hydroxylated w-ZnO(0001) with a bridging OH coverage of 5.6 nm⁻², surface Zn atom (bonded to 3 O, and to Cl of the adsorbate; 1.3 Å below the adsorbate-free surface's top heavy atom) beside reacted SiCl4 (split into Cl3Si (on O) and Cl (on Zn)), at a coverage of 0.92/nm² | PBEsol ΔSCF on r2SCAN+rVV10 geometries (remark: its lab check passed, but had no case like this; the slab has an unscreened polarization field; the slab's own field lowers the top's lines by roughly 0.2 eV against the substrate's; other products may be lower) | Zn 2p3/2 core-level shift with respect to the substrate line: 0.02 eV
bare a-InGaZnO<sub>4</sub> surface, surface Zn atom (bonded to 3 O, and to Cl of the adsorbate; 1.6 Å below the adsorbate-free surface's top heavy atom) beside intact adsorbed TiCl4, at a coverage of 0.86/nm² | PBEsol ΔSCF on r2SCAN+rVV10 geometries (remark: its lab check passed, but had no case like this; one small patch, and a learned potential made the glass) | Zn 2p3/2 core-level shift with respect to the substrate line: 0.48 eV